1. FeScTaO5 [Cmc21, No. 36]: r²SCAN+U largest atomic moment 3.39 μB, magnetisation 0.00 T, lead of parallel spins over the best other order -9 meV per magnetic atom